Formula, Symmetry, Method, Largest on-site spin moment [μ_B]
CrInSr₂O₅, #46, PBE+U, 2.890